Computed values

crystal; case; method; remark; result
amorphous SiO₂ with a methylated surface, used as a model of SiOCH, having 2.8 Si-CH₃ and 1.4 OH per square nanometer; "reaction O-[C4H12NSi]* + Ru(dmpd)2 → O-Ru(dmpd)* + [C4H12NSi]dmpd (Ru(dmpd)2 = bis(2,4-dimethylpentadienyl)ruthenium) at a full inhibitor layer of bis(dimethylamino)dimethylsilane (bound by SiMe2(NMe2)2 + H* → SiC4H12N* + C2H7N; 0.7 per nm²), 1.45 nm² supercell, gas pressure 10 Pa"; transition-state theory on HSE06-D3(BJ)//r2SCAN+rVV10; "not checked against measurements; from a constrained structure, not a true saddle; one patch of a glass that a learned potential made; the final products' energy is unknown; the slab may have a lower form; with estimated vibrations"; "common logarithm of the net per-site reaction rate in s⁻¹ at 150 °C, competition from other reactions ignored -53.0; common logarithm of the net per-site reaction rate in s⁻¹ at 250 °C, competition from other reactions ignored -43.0; common logarithm of the net per-site reaction rate in s⁻¹ at 350 °C, competition from other reactions ignored -36.2"
β-Si₃N₄(0001) with surface group densities of 6.0 nm⁻² (OH) and 6.0 nm⁻² (NH); reaction O-H* + Ru(EtCp)2 → O-Ru(EtCp)* + EtCpH (Ru(EtCp)2 = bis(ethylcyclopentadienyl)ruthenium), 1.50 nm² supercell, gas pressure 10 Pa; transition-state theory on optB88-vdW//r2SCAN+rVV10; "r2SCAN+rVV10 missed its lab check on sticking probabilities; the slab has a lower form"; "common logarithm of the net per-site reaction rate in s⁻¹ at 150 °C, competition from other reactions ignored -14.9; common logarithm of the net per-site reaction rate in s⁻¹ at 250 °C, competition from other reactions ignored -11.0; common logarithm of the net per-site reaction rate in s⁻¹ at 350 °C, competition from other reactions ignored -8.4; common logarithm of the net per-site reaction rate in s⁻¹ at 450 °C, competition from other reactions ignored -6.6"
bare Ru(0001); "reaction Ru(tmm)(CO)3 → C7H5O3Ru* + H* (by C-H scission; Ru(tmm)(CO)3 = tricarbonyl(trimethylenemethane)ruthenium) at a full inhibitor layer of butylamine (bound by BuNH2 → C4H10N* + ½ H2; 2.5 per nm²), 1.57 nm² cell, gas at 10 Pa"; transition-state theory on r2SCAN+rVV10; "not checked against measurements; assumes that the H is carried off; the inhibitors move aside, over an unknown barrier; with estimated vibrations"; "common logarithm of the net per-site reaction rate in s⁻¹ at 150 °C, competition from other reactions ignored 3.0; common logarithm of the net per-site reaction rate in s⁻¹ at 250 °C, competition from other reactions ignored 2.2; common logarithm of the net per-site reaction rate in s⁻¹ at 350 °C, competition from other reactions ignored 1.7"